First-principles data

crystal  case  method  remark  change in formation energy at +1% strain under uniaxial stress along [110] in the most favourable orientation (charge -1, Fermi level at the valence band top) [meV]
diamond (carbon)  substitutional silver (Ag_C), most stable geometry for each charge state  HSE06  the spin is unsure; it may have changed its form  -543